Calculated properties

## Ca4AsI5 in I4/mmm, No. 139
PBE+D3(BJ) results
hole effective mass (harmonic mean over directions): 0.705 m0

## SrZnF4 in Cmc21, on the lattice of BaZnF4
DFT (PBEsol) results
remark: doubtful
hole effective mass (harmonic mean over directions): 2.614 m0

## Sn3GeS8, two-dimensional (2D) nanosheet, ε = +3% along the shortest lattice translation, zero transverse strain
DFT (PBE) results
remark: doubtful
hole effective mass (harmonic mean over directions): 0.846 m0

## B4N3P in P-6m2
DFT-LDA results
hole effective mass (harmonic mean over directions): 0.076 m0
G_VRH: 65.88 GPa
aggregate Young's modulus Y (VRH): 164.8 GPa
second-order elastic constant C11: 643.5 GPa
second-order elastic constant C12: 208.0 GPa

## TiSiC2 in P63mc, No. 186
AM05+SOC results
hole effective mass (harmonic mean over directions): 0.575 m0

## K5NaTe3 in P-62m, No. 189
PBE+SOC results
remark: doubtful
hole effective mass (harmonic mean over directions): 1.351 m0

## HgAl2S4 in I-4, No. 82
DFT (PBEsol) results
remark: doubtful
hole effective mass (harmonic mean over directions): 1.847 m0

## MgCdSnGeO6 in R3, +2% uniaxial strain along [1-100], other dimensions held
DFT (PBEsol) results
hole effective mass (harmonic mean over directions): 2.028 m0
ΔE vs. the undeformed cell: 4.207 meV atom⁻¹
axial stress under uniaxial loading (tensile positive): 6.029 GPa

## Al5P2As3 in R3m, No. 160, (0001) plane strained biaxially by +1%
PBE+D3(BJ) results
hole effective mass (harmonic mean over directions): 0.285 m0
ΔE vs. the undeformed cell: 2.333 meV atom⁻¹
mean in-plane normal stress in the tension-positive convention: 1.689 GPa

## PbHgSe2, two-dimensional (2D) nanosheet, biaxial in-plane strain ε = +1.5%
GLLB-SC results
hole effective mass (harmonic mean over directions): 1.105 m0

## WMoS2Se2 in P3m1, No. 156, under uniaxial strain of -1% in the [11-20] direction
DFT-LDA results
hole effective mass (harmonic mean over directions): 0.781 m0
ΔE vs. the undeformed cell: 1.225 meV atom⁻¹
axial stress under uniaxial loading (tensile positive): -2.202 GPa

## SnGeHf2O6, sheet, +0.5% biaxial strain in its plane
r2SCAN meta-GGA results
hole effective mass (harmonic mean over directions): 1.423 m0
ΔE vs. the undeformed cell: 0.466 meV atom⁻¹
mean normal membrane stress (tension positive): 0.796 N/m

## SnSi5C6 in P3m1, No. 156
GFN1-xTB (tight binding) results
hole effective mass (harmonic mean over directions): 1.193 m0
G_VRH: 124.3 GPa
aggregate Young's modulus Y (VRH): 309.1 GPa
second-order elastic constant C11: 398.0 GPa
second-order elastic constant C12: 129.0 GPa

## Cu2InScO4 in P-3m1
PW91 results
remark: doubtful
hole effective mass (harmonic mean over directions): 2.021 m0

## Al4TeSeS2 in P3m1, No. 156, at a pressure of 3 GPa
rVV10 results
hole effective mass (harmonic mean over directions): 0.310 m0

## yttrium platinum antimonide in F-43m, No. 216
DFT-LDA results
remark: doubtful: the gap is so narrow that the bands may be inverted
hole effective mass (harmonic mean over directions): 0.074 m0